When Ta2VSnSe8 in P3m1, No. 156 (uniaxially strained by -1% along [11-20]) is calculated with HSE06 hybrid DFT, the largest spin moment on one atom is 1.705 μB.

We ran r2SCAN meta-GGA on AuSnSb in P4222, No. 93 and found that its density is 9.322 g/cm³, its mean distance to the nearest neighbour is 2.926 Å, its lattice constant a is 6.790 Å and its lattice constant c is 6.759 Å.

We ran DFT (PBEsol) on RhCo2Fe9 in P4/mmm, No. 123 and found that its calculated band gap is 0.00 eV.

When ScBiIn2O6 in P-6m2, No. 187 (constrained to the YBiIn2O6 lattice) is calculated with HSE06 hybrid DFT, the calculated smallest direct gap is 3.280 eV.

When KLi2Pb2Cl8 in P-1, No. 2 is calculated with PET-MAD-S 1.6 (machine-learned potential), the formation energy is -1.55 eV/atom.

We ran DFT (PBEsol) on RuYF6 in R-3m, No. 166 (constrained to the RuAuF6 lattice) and found that its density of states within about 0.2 eV of the Fermi level is 0.887 states/eV per atom, its spin polarisation near the Fermi level is -99.88 % and its largest spin moment on one atom is 0.698 μB.

We ran vdW-DF2 on BaSrAu2S2F2 in P4mm, No. 99 and found that its hole mass (harmonic mean over directions) is 0.751 m_e.

We ran rev-vdW-DF2 on CO2 in Pnma, No. 62 (under 0.5 GPa) and found that its electron effective mass is 0.79 m_e.

When La3RuPb in Pm-3m, No. 221 is calculated with PET-OMAD-S (machine-learned potential), the lowest optical phonon at the zone centre (negative if imaginary) is -49.38 cm⁻¹.

We ran GFN1-xTB (tight binding) on WMo2TiSe8 in P3m1 (+2.4% uniaxial strain along [11-20]) (remark: doubtful: it relaxed to a cell whose proportions differ from the given one's by over 8%) and found that its volume is 19.8 Å³/atom.

When ZnSnS in P21/m, No. 11 is calculated with DFT (PBEsol), the density is 5.540 g/cm³, the mean distance to the nearest neighbour is 2.457 Å, the lattice constant a is 5.843 Å, the lattice constant b is 4.057 Å, the lattice constant c is 6.194 Å and the β of the conventional cell is 118.0 °.

We ran r2SCAN meta-GGA on LaLuCu2O4 in P-3m1 and found that its calculated band gap is 2.88 eV.

When Hf3TiSe5Te3 in P3m1 is calculated with TASK, the density of states within about 0.4 eV of the Fermi level is 0.220 states/eV per atom.

When anti-B-sesquioxide-type Mg3N2 is calculated with r2SCAN meta-GGA, the volume is 11.5 Å³/atom.

We ran r2SCAN meta-GGA on Y2Hf2Ni3 in R-3m, No. 166 and found that its calculated band gap is 0.00 eV.

When Nb3Ru5Ni4 in Pmmm, No. 47 (-3% (100) biaxial strain, out-of-plane dimension fixed) is calculated with r²SCAN+rVV10+SOC, the density of states within about 0.4 eV of the Fermi level is 0.714 states/eV per atom, the energy relative to the unstrained cell is 48.82 meV/atom and the mean in-plane stress, positive in tension is -21.09 GPa.

When Ti3VFe4 in P4/mmm is calculated with AM05, the density of states within about 0.2 eV of the Fermi level is 0.841 states/eV per atom.

When TiNi3 in Pmmn, No. 59 is calculated with MEAM (force field), the shear modulus (Hill average) is 81.56 GPa, the Young's modulus (Hill average) is 206.2 GPa, the energy relative to the P63/mmc structure is -14.08 meV/atom, the Poisson's ratio (Hill average) is 0.264, the longitudinal speed of sound in a polycrystal is 5.758 km/s and the transverse speed of sound in a polycrystal is 3.262 km/s.

When TaCoRh6 in P4/mmm, No. 123 is calculated with SevenNet-l3i5 (machine-learned potential), the volume is 14.3 Å³/atom.

We ran DFT (PBEsol) on Li2BeSnSe4 in I-4, No. 82 (under 0.5 GPa) and found that its electron effective mass is 0.29 m_e.

We ran MS-PBEl on HfO2 in Pbcn, No. 60 (uniaxially strained by +0.75% along [001]) and found that its calculated band gap is 4.95 eV. As measured, unstrained HfO2 (phase not stated) has a band gap of 5.6 eV.

We ran WC on PdPt4Ni3 in I4/mmm, No. 139 and found that its magnetic moment is 0.47 μB/atom.

We ran MACE-MPA-0 (machine-learned potential) on Mg3NbAu4 in P4/mmm, No. 123 and found that its volume is 17.8 Å³/atom.

When La4Au3Ge in Pmm2 is calculated with DFT (PBEsol), the bulk modulus is 71 GPa.

When LiLa2TaO6 in P21/c is calculated with MACE-MPA-0 (machine-learned potential), the shear modulus (Hill average) is 51.11 GPa, the Young's modulus (Hill average) is 130.5 GPa, the Poisson's ratio (Hill average) is 0.276, the longitudinal speed of sound in a polycrystal is 4.858 km/s, the transverse speed of sound in a polycrystal is 2.701 km/s and the elastic Debye temperature is 377.9 K.

When Fe2Ni in Cmcm is calculated with DFT-LDA, the formation energy is 0.03 eV/atom.

We ran PET-OMat-S (machine-learned potential) on Sr3Zr2Se7 in I4/mmm, No. 139 and found that its formation energy is -1.55 eV/atom.

We ran PBEsol+U on CaMnF6 in P312, No. 149 and found that its calculated band gap is 3.07 eV.

We ran HSE06 hybrid DFT on TiNiGe in P-6m2, No. 187 (constrained to the TiIrGe lattice) (remark: doubtful) and found that its largest spin moment on one atom is 0.504 μB.

We ran r2SCAN meta-GGA on CdSn3O4 in I4mm, No. 107 and found that its electron effective mass is 0.69 m_e.

When Ni5CdP in P4/mmm is calculated with r2SCAN meta-GGA, the bulk modulus is 182 GPa.

We ran r2SCAN meta-GGA on Pd5Li in Cmmm (on the lattice of Pd5Cu) and found that its mean distance to the nearest neighbour is 2.708 Å and its mean distance from the Li site to its 12 nearest neighbours is 2.718 Å.